Simulation summary

crystal & space group & system & theory & calculated band gap [eV] & measured \\
\hline
orthorhombic hafnium(IV) oxide & Pca2_1, #29 & ε_biax = +0.75% in the (001) plane & HSE & 5.99 & unstrained HfO2 (amorphous): band gap = 5.7 eV (electron energy loss spectroscopy) \\
WMoSeTe2S & P3m1 & - & HSE & 0.97 & - \\